First-principles data

r²SCAN+rVV10 predicts that free-standing monolayer 1H-MoS2 with a 21.8°, S-S-bonded 5-7 tilt boundary and one adsorbed V atom (at the relaxed adatom position) has a net atomic charge of V from Bader analysis of 1.22 e, a Hirshfeld spin moment of V of 2.04 μB, a total spin moment M_tot of 5 μB, a shortest V-S distance of 2.25 Å and a shortest V-Mo distance of 2.74 Å. r²SCAN+rVV10 predicts that isolated V atom on a suspended pristine 1T-PtSe2 monolayer (at the relaxed adatom position) has a net atomic charge of V from Bader analysis of 1.15 e, a Hirshfeld spin moment of V of 2.66 μB, a total spin moment M_tot of 3 μB, a shortest V-Se distance of 2.41 Å and a shortest V-Pt distance of 2.50 Å. r2SCAN meta-GGA predicts that substitutional V on the Ta site in amorphous Ta36Si14N50 (averaged over sites) (remark: a learned potential made the glass) has a net atomic charge of V from Bader analysis of 1.42 e, a V Bader volume of 9.0 Å^3, a V magnetic moment of 1.60 μB and a separation of the vanadium atom from its closest neighbor of 2.01 Å. r2SCAN meta-GGA gives V on Al's site at the antiphase boundary on (110) in NiAl in Pm-3m (with a shift of 1/2[1-11], after sliding sideways from the ideal structure) a net atomic charge of V from Bader analysis, site nearest the fault plane of 0.96 e, a nearest-neighbor distance of V on the site nearest the fault plane of 2.435 Å, a vanadium Bader net charge away from the fault (bulk-like site) of 1.08 e, a nearest-neighbor distance of V far from the fault of 2.444 Å and a relaxation volume Ω_rel in the bulk-like region distant from the fault of 1.0 Å^3.